First-principles data

TaFeP (space group Pnma) by r²SCAN with spin–orbit coupling (remark: The undoped crystal's own electrons and holes change the coefficient by 10 μV/K or more up to 10²¹ per cm³ at 300 K, up to 10²¹ at 600 K and up to 10²¹ at 900 K, and the second set's often at heavier doping and lower temperature too. Those values, of which some even have their sign reversed, hang on the overlap, and on giving electrons and holes the same relaxation time. r2SCAN can close a real gap. HSE06 gives these bands no gap) → undoped electrical conductivity over relaxation time at room temperature 65 ×10¹⁸ per Ω m s, undoped electrical conductivity over relaxation time at 600 K 65 ×10¹⁸ per Ω m s, undoped electrical conductivity over relaxation time at 900 K 66 ×10¹⁸ per Ω m s
NaNdSe2 (space group R-3m) by r²SCAN with spin–orbit coupling → a-axis electrical conductivity per relaxation time σ/τ of the undoped material at 900 K 5.8e-05 ×10¹⁸ per Ω m s, c-axis electrical conductivity per relaxation time σ/τ of the undoped material at 900 K 4.5e-05 ×10¹⁸ per Ω m s
Ba2YCu5S6 (space group C2/m) by r²SCAN with spin–orbit coupling (remark: The undoped crystal's own electrons and holes change the coefficient by 10 μV/K or more up to 10¹⁸ per cm³ at 900 K, and the second set's often at heavier doping and lower temperature too. Those values hang on the gap, and on giving electrons and holes the same relaxation time. r2SCAN usually makes a gap too narrow. HSE06 gives these bands a gap of 1.83 eV) → undoped electrical conductivity over relaxation time at 600 K 0.00017 ×10¹⁸ per Ω m s, undoped electrical conductivity over relaxation time at 900 K 0.010 ×10¹⁸ per Ω m s
B2 IrAl (space group Pm-3m) by r²SCAN with spin–orbit coupling (remark: The undoped crystal's own electrons and holes change the coefficient by 10 μV/K or more up to 10²¹ per cm³ at 300 K, up to 10²¹ at 600 K and up to 10²¹ at 900 K, and the second set's often at heavier doping and lower temperature too. Those values, of which some even have their sign reversed, hang on the overlap, and on giving electrons and holes the same relaxation time. HSE06 gives these bands no gap) → undoped electrical conductivity over relaxation time at room temperature 320 ×10¹⁸ per Ω m s, undoped electrical conductivity over relaxation time at 600 K 320 ×10¹⁸ per Ω m s, undoped electrical conductivity over relaxation time at 900 K 330 ×10¹⁸ per Ω m s
alpha-TiNI (space group Pmmn) by HSE06 with spin–orbit coupling → a-axis electrical conductivity per relaxation time σ/τ of the undoped material at room temperature 0.00041 ×10¹⁸ per Ω m s, a-axis electrical conductivity per relaxation time σ/τ of the undoped material at 600 K 0.10 ×10¹⁸ per Ω m s, a-axis electrical conductivity per relaxation time σ/τ of the undoped material at 900 K 0.82 ×10¹⁸ per Ω m s, undoped electrical conductivity over relaxation time along the b axis at room temperature 0.00024 ×10¹⁸ per Ω m s, undoped electrical conductivity over relaxation time along the b axis at 600 K 0.052 ×10¹⁸ per Ω m s, undoped electrical conductivity over relaxation time along the b axis at 900 K 0.39 ×10¹⁸ per Ω m s
In2S3 (space group Imm2) by r²SCAN with spin–orbit coupling → a-axis electrical conductivity per relaxation time σ/τ of the undoped material at 900 K 0.0049 ×10¹⁸ per Ω m s, undoped electrical conductivity over relaxation time along the b axis at 900 K 0.0028 ×10¹⁸ per Ω m s, c-axis electrical conductivity per relaxation time σ/τ of the undoped material at 900 K 0.0034 ×10¹⁸ per Ω m s
CuZn2GaTe4 (space group I-42m) by HSE06 with spin–orbit coupling → a-axis electrical conductivity per relaxation time σ/τ of the undoped material at 900 K 0.00051 ×10¹⁸ per Ω m s, c-axis electrical conductivity per relaxation time σ/τ of the undoped material at 900 K 0.00041 ×10¹⁸ per Ω m s
TaTe4 (space group P4/mcc) by HSE06 with spin–orbit coupling → undoped electrical conductivity over relaxation time at room temperature 130 ×10¹⁸ per Ω m s, undoped electrical conductivity over relaxation time at 600 K 130 ×10¹⁸ per Ω m s, undoped electrical conductivity over relaxation time at 900 K 130 ×10¹⁸ per Ω m s
monoclinic Cu2SiS3 by r²SCAN with spin–orbit coupling → undoped electrical conductivity over relaxation time at 900 K 0.00041 ×10¹⁸ per Ω m s
BiCuMo2O8 (space group P1) by r²SCAN with spin–orbit coupling (remark: The undoped crystal's own electrons and holes change the coefficient by 10 μV/K or more up to 10¹⁸ per cm³ at 600 K and up to 10²⁰ at 900 K, and the second set's often at heavier doping and lower temperature too. Those values, of which some even have their sign reversed, hang on the gap, and on giving electrons and holes the same relaxation time. r2SCAN usually makes a gap too narrow. HSE06 gives these bands a gap of 1.65 eV; The holes are so heavy that they may hop rather than move in bands, which the calculation assumes) → intrinsic conductivity normalised by the scattering time τ along the axis of highest σ at 600 K 0.0046 ×10¹⁸ per Ω m s, intrinsic conductivity normalised by the scattering time τ along the axis of highest σ at 900 K 0.11 ×10¹⁸ per Ω m s, undoped σ/τ along the second-best conducting axis at 600 K 0.0030 ×10¹⁸ per Ω m s, undoped σ/τ along the second-best conducting axis at 900 K 0.072 ×10¹⁸ per Ω m s, relaxation-time-normalized conductivity at 600 K (undoped, third-highest principal value) 0.0015 ×10¹⁸ per Ω m s, relaxation-time-normalized conductivity at 900 K (undoped, third-highest principal value) 0.042 ×10¹⁸ per Ω m s
CsCl-type LiAg (space group Pm-3m) by HSE06 with spin–orbit coupling → undoped electrical conductivity over relaxation time at room temperature 1300 ×10¹⁸ per Ω m s, undoped electrical conductivity over relaxation time at 600 K 1300 ×10¹⁸ per Ω m s, undoped electrical conductivity over relaxation time at 900 K 1300 ×10¹⁸ per Ω m s
CaYCuTe3 (space group P21/m) by r²SCAN with spin–orbit coupling (remark: The undoped crystal's own electrons and holes change the coefficient by 10 μV/K or more up to 10¹⁸ per cm³ at 600 K and up to 10¹⁹ at 900 K, and the second set's often at heavier doping and lower temperature too. Those values, of which some even have their sign reversed, hang on the gap, and on giving electrons and holes the same relaxation time. r2SCAN usually makes a gap too narrow. HSE06 gives these bands a gap of 0.91 eV) → relaxation-time-normalized conductivity at room temperature (undoped, third-highest principal value) 1.9e-05 ×10¹⁸ per Ω m s, relaxation-time-normalized conductivity at 600 K (undoped, third-highest principal value) 0.0054 ×10¹⁸ per Ω m s, relaxation-time-normalized conductivity at 900 K (undoped, third-highest principal value) 0.042 ×10¹⁸ per Ω m s